Computed values

compound; symmetry; functional; result
Pt3Ag; #139; DFT-r2SCAN; "D_calc 18.37 g/cm^3; ΔE vs. competing phases 76 meV per atom; cohesion energy 4.94 eV atom⁻¹; DOS at the Fermi level 1.08 per eV per atom"
YAgSi; #189; DFT-r2SCAN; mean atomic volume 20.0 Å³ per atom